Calculated properties

Formula	Case	Method	Remark	Result
Au substituted at the Zr position in non-crystalline Ru$_{50}$Zr$_{50}$	avg. over sites	PBEsol on r2SCAN geometries	not checked against measurements; a learned potential made the glass; some hops end in hardly any well; only 1 site gave a value; sites were chosen for an easy hop of the host's atom	vacancy-mediated migration barrier into an adjacent Zr vacancy 0.53 eV
N vacancy near the interface of Si$_{3}$N$_{4}$ on polar Al$_{0.25}$Ga$_{0.75}$N surfaces	0.8 Å into the Al0.25Ga0.75N from interface 2, the N face, (000-1), of Al0.25Ga0.75N against Si3N4, total charge +2, reaction: H in the N vacancy → the vacancy + H on a nearby anion	HSE	one path at one site in one model; not checked against measurements	activation energy of the forward reaction 1.90 eV; reverse reaction barrier 3.44 eV; ΔE$_{rxn}$ -1.54 eV